{"compound": "gas-phase dissociative ionization e⁻ + CoCp(CO)(py) → CoCp(CO) + pyridine⁺ + 2 e⁻", "system": "py: pyridine", "method": "r2SCAN-D4//ωB97X-D3(BJ)", "remark": "not checked against measurements; a ground state's spin is unsure", "thermochemical threshold energy at 0 K [eV]": 9.48}
{"compound": "Ti monomer at an A step (square microfacet) on Pd(111)", "method": "RPBE", "remark": "the adatom is metastable, as it's lower once it enters or rearranges the surface; the program warned about an electronic state; the slab's magnetism may be an artefact", "energy at the step's foot relative to the terrace [eV]": -1.041}
{"compound": "amorphous phase of In-Ga-Zn-O with 3:1:2 cation stoichiometry", "system": "O atom (bonded to 3 Ga; 3.16 Å from the defect) at an O vacancy with one H 3.6 Å away (charge -1; as H on metal; the missing O was bonded to 3 In and 1 Ga; the metals nearest to the vacant site are Zn at 1.5 Å, Ga at 1.6 Å, In at 2.5 Å, Zn at 2.8 Å and Zn at 3.5 Å)", "method": "r2SCAN meta-GGA", "remark": "not checked against measurements; a learned potential made the glass; it may ionize in a larger cell; metals trap two of the electrons, and in HSE06 such forms are almost never as stable as charge +1; without the cell's charged background, about 0.2 eV higher per unit of positive charge; with the core hole its sign may differ", "initial-state O 1s binding-energy shift (relative to its element's mean in the defect-free film) [eV]": 0.47, "initial-state O 1s binding-energy shift (relative to the same atom without the defect) [eV]": -0.46}
{"compound": "Cu", "space_group": "Fm-3m", "system": "cobalt as a solute on the (111) face, with respect to substitutional Co on a mid-terrace top-layer Cu site, unreconstructed stepped (332) surface with 11.7 Å wide terraces separated by close-packed, {111}-microfaceted B steps, one Co every 7.6 Å along the step direction", "method": "DFT (PBEsol)", "remark": "not checked against measurements", "site energy (in place of a step-edge Cu atom) [eV]": 0.25, "site energy (in place of a top-layer Cu atom at the step's foot) [eV]": -0.20, "site energy (attached to the step as an adatom, with the extra Cu atom at the bulk's energy) [eV]": 0.77, "site energy (as an adatom on the terrace, with the extra Cu atom at the bulk's energy) [eV]": 1.61}
{"compound": "β-Si3N4", "system": "P–P defect pair (P(Si)–P(Si)), total magnetic moment 1 μB for q = +1 and 0 μB for q = 0, metastable configuration at q = +1", "method": "DD-r2SCAN", "remark": "it has rearranged away from the named sites; one charge is never the lowest (negative U); from an extrapolated curve; such barriers missed their lab check, and real ones can be far lower", "classical capture barrier from the configuration-coordinate curves (electron capture at charge +1) [eV]": 1.42, "classical capture barrier from the configuration-coordinate curves (hole capture at charge 0) [eV]": 0.30}
{"compound": "a-GaZnO (Ga:Zn = 1:1)", "system": "O atom (bonded to 2 Ga and 1 Zn; 3.35 Å from the defect) at an O vacancy (charge 0; the missing O was bonded to 1 Ga and 3 Zn; nearest metals Zn at 1.5 Å, Zn at 1.6 Å, Zn at 1.9 Å, Ga at 1.9 Å and Zn at 3.7 Å)", "method": "r2SCAN meta-GGA", "remark": "such values missed their lab check; a learned potential made the glass", "quadrupole coupling C_Q of ¹⁷O [MHz]": 4.95, "field-gradient asymmetry η": 0.53}
{"compound": "NiSi (nickel silicide)", "space_group": "Pnma", "system": "(110) face, MnP-type, b < a < c setting, slab thickness 16.8 Å, relaxed in 1×1, corrugated termination interlocking 0.40 Å, Si outermost on both surfaces, Si atom lying 0.61 Å under the outermost atom", "method": "r2SCAN meta-GGA", "outward displacement from the bulk site [Å]": 0.09, "lateral displacement from the bulk site [Å]": 0.10, "Bader charge [e]": 0.38, "shortest Si-Ni distance [Å]": 2.242}
{"compound": "W_Ga with added H near the a-HfO2/a-InGaZnO4 interface", "system": "6.1 angstroms inside the InGaZnO4 (amorphous) from interface 1", "method": "HISS", "remark": "one site in one model; includes a wider rearrangement of the stack; an unsure charge correction; not checked against measurements", "binding energy (positive if bound) relative to a free H atom (charge +3 before and after) [eV]": 2.37, "binding energy (positive if bound) relative to a free H atom (Fermi level at the VBM of amorphous InGaZnO4) [eV]": 6.13, "binding energy (positive if bound) relative to a free H atom (Fermi level at mid-gap of amorphous InGaZnO4) [eV]": 4.36, "binding energy (positive if bound) relative to a free H atom (Fermi level at the CBM of amorphous InGaZnO4) [eV]": 2.58}
{"compound": "reaction IrCl(CO)3* → Ir(CO)3* + Cl* on Si-terminated IrSi(011) (axes b < a < c) precovered with 7.6 Si per nm²", "system": "slab area 1.57 × 10⁻¹⁴ cm² per cell", "method": "harmonic transition-state theory on RPBE//rev-vdW-DF2", "remark": "no saddle, as the path falls straight to the products; may be too fast, as any rise to the separated fragments isn't counted", "log10 of the reaction probability per collision from the gas (300 °C)": 0.0}
{"compound": "β-Ga2O3", "space_group": "C2/m", "system": "Li on Ga's site next to Ti on Ga's site, in its lowest form at each charge", "method": "HSE06 hybrid DFT", "remark": "the supercell may bias an open shell's anisotropy; not checked against measurements", "slope of the formation energy with tensile biaxial strain in the (001) plane (charge 0) [meV/%]": -68, "slope of the formation energy with tensile strain under uniaxial stress along [100] (charge 0) [meV/%]": -45}
{"compound": "C", "space_group": "Fd-3m", "system": "Co on C's site, charge -2, spin 3/2, about Td symmetry, nucleus: C with 4 C at 1.54 Å, 3.56 Å from the atom with the most spin, mean of 6 alike", "method": "DD-PBE0 on HSE06 geometries", "isotropic ¹³C hyperfine coupling a [MHz]": -0.34, "axial ¹³C hyperfine coupling b (A∥ = a + 2b) [MHz]": 0.37, "net spin on the atom (in its Voronoi cell) [electrons]": 0.000}
{"compound": "gas-phase reaction GaF3 + PH3 → Ga(PH2)F2 + HF", "method": "PW6B95-D3(BJ)//ωB97X-D3(BJ)", "remark": "the same calculation in ωB97M-V missed its lab check on activation energies", "activation enthalpy at 298 K (from separated reactants, singlet path) [kJ/mol]": 34.2}
{"compound": "amorphous phase of In-Ga-Zn-O with 4:1:1 cation stoichiometry", "system": "In atom (bonded to 6 O; 3.69 Å from the defect) at an O vacancy holding one H (charge +1; as H on metal; the missing O was bonded to 3 In; nearest metals In at 2.1 Å, In at 2.2 Å, In at 2.9 Å, In at 3.7 Å and In at 3.7 Å)", "method": "LAK on r2SCAN geometries", "remark": "such values missed their lab check, which had only other elements; a learned potential made the glass", "quadrupole coupling C_Q of ¹¹⁵In [MHz]": 306}
{"compound": "bixbyite In2O3", "space_group": "Ia-3", "system": "C–Ti defect pair (C(O)–Ti(In)), charge +2, spin 1/2, on the In site with 6 O at a mean 2.19 Å, about C1 symmetry, nucleus: In with 5 O at 2.16 to 2.20 Å and 1 C at 2.40 Å, 2.4 Å from the atom with the most spin", "method": "HSE06 hybrid DFT", "remark": "the isotropic part lacks core polarization", "principal ¹¹⁵In hyperfine value (smallest in size) [MHz]": 358, "principal ¹¹⁵In hyperfine value (middle in size) [MHz]": 361, "principal ¹¹⁵In hyperfine value (largest in size) [MHz]": 438}
{"compound": "Ir(acac)(CO)2* → Ir(CH3C(O)CC(CH3)O)(CO)2* + H* on Ir(111) with 15.5 preadsorbed Zn atoms per nm²", "system": "1.61 nm² cell, acac: acetylacetonate", "method": "rev-vdW-DF2", "remark": "this method missed its lab check on clean surfaces' barriers; it binds differently on the clean surface", "energy of the transition state less that on the clean surface, both relative to the gas [eV]": 3.96}
{"compound": "clean Si(001)-2×1", "system": "band of the wag of BH2 bonded to Si and Sn (one mode per cell) at the reacting site after the step BH3(g) → BH2* + H* (at the two atoms of one dimer (bare Si and bare Sn)), 2.4 nm² cell", "method": "DFT (PBEsol)", "remark": "not checked against measurements; the product may have lower forms; rough, from few k-points", "infrared intensity (per cell, summed over both in-plane directions) [km/mol]": 100}
{"compound": "ZnO (zinc oxide)", "system": "Ni-on-Zn substitution, charge 0, spin 1, about Cs symmetry, nucleus: Ni with 4 O at 1.96 to 1.99 Å, part of the defect and with the most spin", "method": "DD-PBE0 on HSE06 geometries", "remark": "transition-metal guests' couplings missed their lab check; the orbital term is left out, and may be large", "axial ⁶¹Ni hyperfine coupling b (A∥ = a + 2b) [MHz]": 11.3}
{"compound": "a-InZnO (In:Zn = 2:1)", "system": "In atom (with a share of the trapped electrons; neighbours O at 2.06, 2.14 and 2.16 Å; nearest metal Zn at 2.99 Å; 1.23 Å from the defect) at an O vacancy (charge 0; the missing O was bonded to 3 In and 1 Zn; nearest metals In at 1.2 Å, In at 2.2 Å, In at 2.4 Å, Zn at 2.6 Å and In at 3.6 Å)", "method": "HSE06 on r2SCAN geometries", "remark": "such values missed their lab check, which had only other elements; a learned potential made the glass; it may ionize in a larger cell", "quadrupole coupling C_Q of ¹¹⁵In [MHz]": -254, "field-gradient asymmetry η": 0.75}
{"compound": "α-cristobalite SiO2(101) slab bearing 4.9 single silanols (≡Si-OH) per square nanometer of surface", "system": "band of the O-H stretch of hydrogen-bonded OH bonded to Si (one mode per cell) at the reacting site after the step O-HfBr3* + NH3 → O-HfBr2(NH2)* + HBr (earlier: HfBr4 binds at O-H and loses Br as HBr), computational cell 1.6 nm² in area", "method": "rev-vdW-DF2", "remark": "not checked against measurements; the product may have lower forms", "infrared intensity (per cell, field normal to the surface) [km/mol]": 320}
{"compound": "GaN (gallium nitride)", "system": "As–H defect pair (As(N)–H(i)), charge 0, spin 1/2, about Cs symmetry, nucleus: Ga with 1 H at 1.82 Å and 3 N at 1.96 to 1.97 Å, with the most spin", "method": "HSE06 hybrid DFT", "remark": "this charge is never the stable one; the isotropic part lacks core polarization", "principal ⁶⁹Ga hyperfine value (smallest in size) [MHz]": 2255, "principal ⁶⁹Ga hyperfine value (middle in size) [MHz]": 2256, "principal ⁶⁹Ga hyperfine value (largest in size) [MHz]": 2556}
{"compound": "SiC", "space_group": "P6_3mc", "system": "N_Si at a 90° Si-core Shockley partial on the (0001) basal plane, 4H polytype, Burgers vector 1/3⟨1-100⟩, line along ⟨11-20⟩, glide plane (0001), core structure: glide set, with the double-period reconstruction, one defect per 12.3 Å of line", "method": "r2SCAN meta-GGA", "remark": "this method missed its lab check in Si", "binding energy to the dislocation (positive if they attract, Fermi level at mid-gap, charge 0 at the core and +1 in the bulk) [eV]": 3.40, "binding energy to the dislocation (positive if they attract, charge +1) [eV]": 2.90, "binding energy to the dislocation (positive if they attract, charge 0) [eV]": 3.43, "binding energy to the dislocation (positive if they attract, charge -1) [eV]": 3.66}
{"compound": "bond cleavage in SiHCl3* giving SiCl3* + H* on Si-terminated C54-TiSi2(111) after preadsorption of 5.9 I atoms nm⁻²", "system": "slab area 1.36 × 10⁻¹⁴ cm² per cell", "method": "harmonic transition-state theory on optB88-vdW//rev-vdW-DF2", "remark": "the same calculation in rev-vdW-DF2 missed its lab check on clean surfaces' barriers; the layer has a lower arrangement that the search missed; the barrier may be too high, as the path starts above the reactants' lowest state; the surface itself rearranges; the layer rearranges into a higher form than its reference, and a lower one may exist; may be too fast, as any rise to the separated fragments isn't counted", "log10 of the forward rate constant in s⁻¹ (200 °C)": -5.5, "log10 of the forward rate constant in s⁻¹ (300 °C)": -2.6, "log10 of the forward rate constant in s⁻¹ (400 °C)": -0.6, "log10 of the reaction probability per collision from the gas (300 °C, if the layer doesn't block it)": -14.4}
{"compound": "amorphous In-Ga-Zn oxide (In:Ga:Zn = 1:3:6)", "system": "Zn atom (neighbours O at 1.85, 1.90 and 1.92 Å; nearest metal Zn at 3.07 Å; 2.31 Å from the defect) at an O vacancy (charge +2; the missing O was bonded to 1 Ga and 3 Zn; nearest metals Zn at 2.3 Å, Zn at 2.5 Å, Zn at 2.6 Å, Ga at 2.8 Å and Zn at 3.2 Å)", "method": "r2SCAN meta-GGA", "remark": "such values missed their lab check; a learned potential made the glass; includes a lasting rearrangement of the glass", "quadrupole coupling C_Q of ⁶⁷Zn [MHz]": 55.0, "field-gradient asymmetry η": 0.12}
{"compound": "diffusion of the F interstitial or interstitialcy along the (11-22) twin boundary in WC-type TaN", "method": "DFT (PBEsol)", "remark": "not checked against measurements", "migration barrier (along [1-100]) [eV]": 3.56, "migration barrier (along [11-2-3]) [eV]": 0.32, "migration barrier in the easiest direction minus the bulk's [eV]": -2.95, "migration barrier in the easiest direction minus the bulk's, plus the segregation energy [eV]": -7.62}
{"compound": "MoP", "space_group": "P-6m2", "system": "dissolved Cd, rich limits set by the pure elements or spontaneous vacancies, ignoring other compounds", "method": "r2SCAN meta-GGA", "remark": "this method missed its lab check", "equilibrium activation energy of diffusion by P vacancies, from its most stable site (Mo-rich) [eV]": 3.58, "equilibrium activation energy of diffusion by P vacancies, from its most stable site (P-rich) [eV]": 6.74}
{"compound": "single O atom inserted into amorphous W64B20N16", "system": "single cell, lowest-energy site, W neighbors at 2.01, 2.04, 2.08 and 2.11 Å, no ZPE", "method": "PBEsol on rescaled r2SCAN geometries", "remark": "not checked against measurements; a learned potential made the glass", "solution energy at the most stable site (per atom, from triplet O2 gas) [eV]": -2.43}
{"compound": "zinc-blende Ge0.5Si0.5", "system": "Pt interstitial defect, ordered structure, neutral defects at 1 × 10²⁰ cm⁻³, 300 K, RTA", "method": "r2SCAN + T-matrix and Boltzmann transport", "remark": "this method missed its lab check; may not be converged in the phonon mesh; the real, disordered material conducts heat much less well; rough, as an atom is too loosely held to be harmonic", "phonon frequency (below which 50% of the heat is carried) [THz]": 2.1, "phonon mean free path (below which 50% of the heat is carried) [nm]": 110}
{"compound": "NiCl2 adsorbate on Ni(111)", "method": "detailed balance with unit sticking on r2SCAN+rVV10//rev-vdW-DF2", "remark": "the same calculation in rev-vdW-DF2 missed its lab check on binding energies", "log10 of the desorption rate constant in s⁻¹ (200 °C)": -17.1, "log10 of the desorption rate constant in s⁻¹ (300 °C)": -11.3, "log10 of the desorption rate constant in s⁻¹ (400 °C)": -7.2}
{"compound": "the reaction Al(CH3)F* → Al(CH3)* + F* on Al-terminated NiAl(100)", "method": "harmonic transition-state theory on rev-vdW-DF2", "remark": "this method missed its lab check on barriers", "log10 of the forward rate constant in s⁻¹ (200 °C)": 8.9, "log10 of the forward rate constant in s⁻¹ (300 °C)": 9.6, "log10 of the forward rate constant in s⁻¹ (400 °C)": 10.1, "log10 of the backward rate constant in s⁻¹ (300 °C, per site at unit coverages)": 5.8}
{"compound": "a free-standing (011) film of 12 cation layers cut from polar orthorhombic (Pca21) Hf0.5Zr0.5O2", "system": "polar axis c, Hf and Zr in alternate planes, with 3 H2O taken up on each face and 1 × (H⁺ taken off on the positive face and H⁺ added on the negative face) per 37 Å² cell", "method": "r2SCAN+rVV10", "remark": "not checked against measurements; some molecules are loosely bound and turn easily; sensitive to the arrangement of H; the k-mesh can miss a band edge", "electron affinity (from the bulk band edge, polarization's positive face) [eV]": 1.49}
{"compound": "Cr-doped wurtzite GaN with Cr on 8.33% of cation sites", "system": "zero stress, one Ga44Cr4N48 special quasirandom structure (SQS)", "method": "r2SCAN+rVV10", "remark": "the gap is narrow, which makes responses unsure", "effective polar phonon frequency (perpendicular to c) [cm-1]": 546, "effective polar phonon frequency (along c) [cm-1]": 517}
{"compound": "Co", "space_group": "P63/mmc", "system": "in shear on (10-10) along [0001], other stresses relaxed", "method": "DFT (PBEsol)", "remark": "not checked against measurements", "engineering shear strain at the peak stress [%]": 9.7}